Computed values

formula	case	method	remark	result
polar orthorhombic (Pca21) HfO2 with Sc on 12.5% of the cation sites and Mo on 6.25% of the cation sites	stress-free, one SQS (Hf26Sc4Mo2O64), homogeneous switching, polar layers become spacers and spacers become polar	r2SCAN meta-GGA	the same calculation in r2SCAN+rVV10 missed its lab check; another path to the same state is lower; real films switch at far lower fields	intrinsic coercive field for forward switching, from the steepest slope of the energy path 15.5 MV/cm; Ec (intrinsic, max. path slope, backward) 20.5 MV/cm
V-for-Zr substitution in amorphous Ni50Zr50	site average	RPBE on r²SCAN geometries	the same calculation in r2SCAN missed its lab check; a learned potential made the glass; only 1 site gave a value; sites were chosen for an easy hop of the host's atom	vacancy-mechanism activation energy referenced to Zr self-diffusion, ΔEm − Eb with Eb positive for attraction 0.60 eV
theta-aluminium oxide	N_{O}–Si_{Al} complex, charge +1, spin 1/2, on the Al site with 4 O at a mean 1.77 Å and the O site with 3 Al at a mean 1.79 Å, about C1 symmetry, nucleus: N with 1 Si at 1.72 Å and 2 Al at 1.86 to 1.97 Å, part of the defect and with the most spin	r²SCAN on HSE06 geometries	-	¹⁴N nuclear quadrupole coupling constant 4.81 MHz; Voronoi atomic spin population ρ 0.808 electrons
a-InZnO (In:Zn = 1:1)	36 In atoms, non-defective cell, melt-quench realization 5	LAK on r²SCAN geometries	such values missed their lab check, which had only other elements; a learned potential made the glass	all-site mean magnitude of C_Q (e²qQ/h) for ¹¹⁵In 177 MHz; ⟨abs(C_Q)⟩ of ¹¹⁵In over the 16 sites with 5 In–O bonds each 198 MHz; ⟨abs(C_Q)⟩ of ¹¹⁵In over the 19 sites with 6 In–O bonds each 157 MHz